Within r2SCAN+rVV10, Mg3CdTe4 (P-43m) is found to have an energy above hull (E_hull) of 2 meV atom⁻¹, a cohesive energy per atom of 3.00 eV per atom, a density of 4.29 g/cm3 and a formation energy E_f calculated with spin–orbit coupling (SOC) of -0.890 eV per atom.